Simulation summary

Crystal	Symmetry	System	Functional	Remark	Result
OCl2	I4_1/amd, No. 141	2 GPa	vdW-DF2	-	reciprocal of the direction-averaged inverse hole effective mass 1.556 mₑ
BiCsSSe	R3m, No. 160	-	DFT-PBEsol	-	reciprocal of the direction-averaged inverse hole effective mass 0.660 mₑ; G_H 20.67 GPa; E_Hill 52.43 GPa; C11 65.11 GPa; C12 18.55 GPa
KTaO3 (potassium tantalate)	Pm-3m, No. 221	ε_biax = +1% in the (110) plane, all other strains zero	hybrid DFT (HSE06)	doubtful	reciprocal of the direction-averaged inverse hole effective mass 1.461 mₑ
Pb3Be3S2Se4	Cm	-	DFT (r2SCAN)	-	reciprocal of the direction-averaged inverse hole effective mass 0.614 mₑ
AgRbF6	R-3, No. 148	-	DFT (r2SCAN)	doubtful: two programs disagree under PBEsol	reciprocal of the direction-averaged inverse hole effective mass 4.986 mₑ
double perovskite strontium aluminum tantalate	-	under biaxial strain of +1.5% in the (110) plane	vdW-DF3-opt2	-	reciprocal of the direction-averaged inverse hole effective mass 1.175 mₑ
TlBiS2	R3m	-	TM	-	reciprocal of the direction-averaged inverse hole effective mass 0.256 mₑ
CdAgPS4	I-4, No. 82	-	DFT-PBEsol	-	reciprocal of the direction-averaged inverse hole effective mass 0.738 mₑ